Computed values

Ga2O3 model cluster Ga(OH)2(H2O)-OGa(OH)2(H2O) at the second transition state of its gallium–oxygen bond scission by HBr in aqueous medium, 3 further explicit waters, etchant at 1 mol/L, its parts already together, a path on which the metal first binds the new group; at this point: Ga-O breaks | ωB97M-V/SMD//B3LYP-D4 | Ga-O Wiberg bond order (bond to the leaving group): 0.13 | partial charge on the central Ga from IAO population analysis: 1.16 e | IAO atomic charge on the departing O atom: -0.88 e
the second intermediate in the aqueous cleavage of the Ga-O bond of Ga(OH)F(H2O)-OGa(OH)2(H2O) (a cluster model of Ga2O3) by HF2⁻, 3 further explicit waters, etchant at 1 mol/L, a path on which the metal first binds the new group; at this point: with the bond whole and a new group other than water on the metal | ωB97M-V/SMD//B3LYP-D4 | Ga-O Wiberg bond order (bond to the leaving group): 0.38 | partial charge on the central Ga from IAO population analysis: 1.37 e | IAO atomic charge on the departing O atom: -0.82 e